Simulation summary

Within r2SCAN+rVV10, HF-dosed SiO₂ (101) surface (α-cristobalite, initially 4.9 ≡Si-OH per nm², all single silanols) after adsorption of 3.7 HF per nm² (1.63 nm² supercell) (remark: from a provisional projection) is found to have a mean H-O ICOHP for added H bonded to 1 O of -9.25 eV and an avg. H-O bond order from ICOBI, added H on 1 O of 0.75.